First-principles data

According to HSE06, Bi8Ge7MoTe20 (space group Cm) has a theoretical band gap of 0.00 eV.
At the HSEsol level, Ag8In8Te15Br (space group C2) shows a theoretical band gap of 0.00 eV.
According to PBE0, Ca7Zr8SbB16O48 (space group P-1) has a theoretical band gap of 2.89 eV.
At the B3LYP level, AlZn2CuS4 (space group I-42m) shows a theoretical band gap of 3.13 eV.